Calculated properties

hexagonal BiK₃ (space group P6₃/mmc, #194); HSE; calculated minimum direct band gap 0.54 eV